Simulation summary

Crystal, System, Theory, Remark, Result
B in place of one Ru atom 0.7 Å below the Ru(10-10) surface, -, rev-vdW-DF2, -, B height above the topmost atoms of the clean surface -0.98 Å; B off-centering distance 0.60 Å; distance between B and the closest Ru atom 2.20 Å; Bader charge of the boron atom -0.13 e; maximum atomic displacement d_max in the host 0.13 Å
wet-etch step in which aqueous OH⁻ breaks the Si-H bond of SiGeSn (modeled as the cluster Si(SiH3)(SnH3)(OH)-H), "1 M etchant, 3 more waters treated explicitly, associative channel", ωB97M-V/C-PCM//B3LYP-D4, this method missed its lab check, "ΔG(separated reactants → reactant complex) at 25 °C -18.1 kJ mol⁻¹; free energy of the Si–O bond-forming transition state TS1 relative to the isolated reactants at 25 °C 28.3 kJ mol⁻¹; relative Gibbs energy of intermediate 1 (adduct, 25 °C, separated reactants = 0) 0.7 kJ mol⁻¹; G(TS2) − G(separated reactants) for the Si–H bond-breaking step at 25 °C 26.7 kJ mol⁻¹; ΔG(separated reactants → Int2) at 25 °C, with the bond cleaved and a new substituent on the central atom 15.0 kJ mol⁻¹; Gibbs energy ΔG of the post-reactive complex relative to the reactants at infinite separation (25 °C) -87.8 kJ mol⁻¹"
Sm-doped orthorhombic Pbcn HfO2 with 6.25% of cation sites doped and charge-compensating O vacancies on 1.56% of O sites, "0 GPa, Hf30Sm2O63 quasirandom supercell, single configuration", r²SCAN+rVV10, not checked against measurements, energy above the polar orthorhombic phase (Pca2_1) 90.3 meV per formula unit
O at the Ru(0001)/Si-terminated 3C-SiC(111) coincidence interface, "interfacial solute density of one atom per 0.76 nm², 4:3 surface cells in coincidence at 30°, SiC side strained by 1.4% and 1.4%", PBEsol, "not checked against measurements; an idealized interface, with no sites tried inside the SiC", "lowest segregation energy, referenced to an interstitial site in bulk Ru (negative values favour segregation) -2.62 eV"